formula; symmetry; system; theory; result
trigonal Tl2SnF6; P-3m1, #164; -; PET-MAD-S 1.6 (machine-learned potential); formation energy -2.49 eV per atom
SiO2 (silicon(IV) oxide); -; (110) surface slab, ~12 Å thick; DFT (PBE); "lattice constant a 2.693 Å; lattice constant b 5.987 Å; mean distance to the nearest neighbour 1.740 Å; height between the outermost atoms 11.44 Å"
triclinic SiGe3N4O2; P1, #1; -; DFT (PBE); electron effective mass 0.37 electron masses
rhombohedral AuCu4; R-3m, #166; -; EAM (force field); volume 12.7 Å³ per atom